Simulation summary

- w-aluminum nitride, complex of a sulfur atom occupying a nitrogen lattice site and a scandium atom occupying an aluminum lattice site, ground-state structure at each charge state q: HSE (remark: not checked against measurements) formation energy relative to the unstrained crystal at -1.5% hydrostatic volume strain, defect charge 0 398 meV, formation energy relative to the unstrained crystal at +1.5% hydrostatic volume strain, defect charge 0 -388 meV, formation energy at -2% (001) biaxial strain relative to the unstrained crystal, q = 0 888 meV, formation energy at +2% (001) biaxial strain relative to the unstrained crystal, q = 0 -878 meV, strain-induced shift in formation energy for the lowest-energy defect orientation, uniaxial stress along [100], -1% strain, q = 0 142 meV, strain-induced shift in formation energy for the lowest-energy defect orientation, uniaxial stress along [100], +1% strain, q = 0 -179 meV